## the aqueous cleavage of the Si-Si bond of SiF3-SiH2CH3 (a cluster model of carbon-doped silicon) by HF2⁻, 3 further explicit waters, etchant at 1 mol/L, associative path
PBE0-D3(BJ)/SMD//B3LYP-D4 results
remark: this method missed its lab check
free energy of the Si–F bond-forming transition state TS1 relative to the isolated reactants at 25 °C: 24.4 kJ mol⁻¹
Gibbs free energy of the first intermediate (adduct) relative to the separated reactants at 25 °C: -8.0 kJ mol⁻¹
ΔG_TS2 (Si-F bond forming + H transfer, T = 25 °C, relative to the free reactants): 26.4 kJ mol⁻¹
relative free energy at 25 °C of the adduct formed as the second intermediate, with the sum of the isolated reactants set to zero: 21.0 kJ mol⁻¹
Gibbs energy of the third transition state relative to the separated reactants (Si-Si breaks and 2 H transfers, 25 °C): 81.0 kJ/mol
ΔG_PC relative to isolated reactants (T = 25 °C): -121.9 kJ mol⁻¹